Simulation summary

When an O atom (bonded to 1 In, 1 Ga and 1 Zn; 3.41 Å from the defect) at an O vacancy holding two H (charge +2; as one H on metal and a hydroxyl; the missing O was bonded to 1 In and 2 Ga; nearest metals Ga at 1.9 Å, In at 2.1 Å, Ga at 2.5 Å, In at 3.1 Å and Ga at 3.5 Å) in amorphous In-Ga-Zn-O (In:Ga:Zn = 2:3:1) is calculated with HSE06 on r2SCAN geometries (remark: such values missed their lab check; a learned potential made the glass), the quadrupole coupling C_Q of ¹⁷O is -5.86 MHz.
When an O atom (bonded to 2 In and 2 Ga at 1.93 to 2.24 Å) in amorphous In-Ga oxide (In:Ga = 1:2) (defect-free, quenched sample 5) is calculated with HSE06 on r2SCAN geometries (remark: such values missed their lab check; a learned potential made the glass), the quadrupole coupling C_Q of ¹⁷O is 1.33 MHz.
We ran HSE06 on r2SCAN geometries on an O atom (bonded to 3 In and 1 Zn at 2.01 to 2.23 Å) in a-InZnO (In:Zn = 2:1) (defect-free, melt-quenched sample 4) (remark: such values missed their lab check; a learned potential made the glass) and found that its quadrupole coupling C_Q of ¹⁷O is 2.28 MHz.
When an O atom (bonded to 4 In; 2.82 Å from the defect) at interstitial H (charge -1; as a hydroxyl; nearest metals In at 2.5 Å, In at 2.6 Å, In at 2.6 Å, In at 2.7 Å and In at 3.0 Å) in non-crystalline In₂O₃ is calculated with HSE06 on r2SCAN geometries (remark: such values missed their lab check; a learned potential made the glass; it may ionize in a larger cell; metals trap two of the electrons, and in HSE06 such forms are almost never as stable as charge +1; includes a lasting rearrangement of the glass), the quadrupole coupling C_Q of ¹⁷O is 3.05 MHz.
When an O atom (bonded to 1 Ga and 3 Zn; 3.96 Å from the defect) at an O vacancy with one H 3.8 Å away (charge -1; as H on metal; the missing O was bonded to 1 In, 1 Ga and 2 Zn; the metals nearest to the vacant site are Zn at 1.6 Å, In at 1.6 Å, Zn at 2.1 Å, Zn at 2.4 Å and Ga at 2.9 Å) in amorphous In-Ga-Zn-O (In:Ga:Zn = 1:1:4) is calculated with HSE06 on r2SCAN geometries (remark: such values missed their lab check; a learned potential made the glass; it may ionize in a larger cell; metals trap two of the electrons, and in HSE06 such forms are almost never as stable as charge +1), the quadrupole coupling C_Q of ¹⁷O is -3.11 MHz.
We ran LAK on r2SCAN geometries on an O atom (bonded to 1 Ga and 3 Zn; 3.55 Å from the defect) at interstitial H (charge +1; as a hydroxyl; nearest metals Zn at 2.3 Å, Ga at 2.3 Å, Zn at 2.8 Å, Ga at 2.9 Å and Ga at 3.0 Å) in amorphous In-Ga-Zn-O (In:Ga:Zn = 1:3:2) (remark: such values missed their lab check; a learned potential made the glass; includes a lasting rearrangement of the glass) and found that its quadrupole coupling C_Q of ¹⁷O is 2.62 MHz.
We ran HSE06 on r2SCAN geometries on an O atom (bonded to 1 In and 2 Zn at 1.91 to 2.07 Å) in a-InZnO (In:Zn = 5:1) (defect-free, melt-quenched sample 3) (remark: such values missed their lab check; a learned potential made the glass) and found that its quadrupole coupling C_Q of ¹⁷O is 4.64 MHz.
When an O atom (bonded to 3 Ga at 1.83 to 2.00 Å) in a-GaZnO (Ga:Zn = 5:1) (defect-free, melt-quenched sample 4) is calculated with r2SCAN (remark: such values missed their lab check; a learned potential made the glass; the sign means little, as η is near 1), the quadrupole coupling C_Q of ¹⁷O is 4.33 MHz and the field-gradient asymmetry η is 0.95.
When an O atom (bonded to 2 In and 3 Zn; to 2 In and 2 Zn without the defect; 2.67 Å from the defect) at an O vacancy (charge 0; the missing O was bonded to 2 In and 2 Zn; nearest metals Zn at 1.7 Å, In at 1.8 Å, In at 2.1 Å, Zn at 2.3 Å and Zn at 3.0 Å) in a-InZnO (In:Zn = 1:1) is calculated with LAK on r2SCAN geometries (remark: such values missed their lab check; a learned potential made the glass), the quadrupole coupling C_Q of ¹⁷O is -1.39 MHz.
When an O atom (bonded to 1 In, 1 Ga and 1 Zn; 2.84 Å from the defect) at an O vacancy (charge +2; the missing O was bonded to 2 Ga and 2 Zn; nearest metals Ga at 1.7 Å, Zn at 2.1 Å, Ga at 2.5 Å, Zn at 2.7 Å and Ga at 3.1 Å) in low-density amorphous InGaZnO₄ (4.75 g/cm³) is calculated with r2SCAN (remark: such values missed their lab check; a learned potential made the glass; includes a lasting rearrangement of the glass), the quadrupole coupling C_Q of ¹⁷O is 3.98 MHz and the field-gradient asymmetry η is 0.78.
When an O atom (bonded to 1 Ga and 2 Zn; 3.76 Å from the defect) at interstitial H (charge +1; as a hydroxyl; nearest metals Zn at 2.5 Å, Zn at 2.5 Å, Ga at 2.7 Å, Zn at 2.9 Å and Zn at 3.3 Å) in amorphous Ga-Zn oxide (Ga:Zn = 1:5) is calculated with LAK on r2SCAN geometries (remark: such values missed their lab check; a learned potential made the glass), the quadrupole coupling C_Q of ¹⁷O is 4.18 MHz.
When an O atom (bonded to 2 In and 2 Ga; 3.09 Å from the defect) at an O vacancy with one H 3.1 Å away (charge -1; as H on metal; the missing O was bonded to 2 Ga and 1 Zn; the metals nearest to the vacant site are In at 1.8 Å, Zn at 2.1 Å, Ga at 2.7 Å, In at 3.0 Å and Ga at 3.1 Å) in amorphous In-Ga-Zn oxide (In:Ga:Zn = 1:1:2) is calculated with LAK on r2SCAN geometries (remark: such values missed their lab check; a learned potential made the glass; it may ionize in a larger cell; metals trap two of the electrons, and in HSE06 such forms are almost never as stable as charge +1), the quadrupole coupling C_Q of ¹⁷O is 1.57 MHz.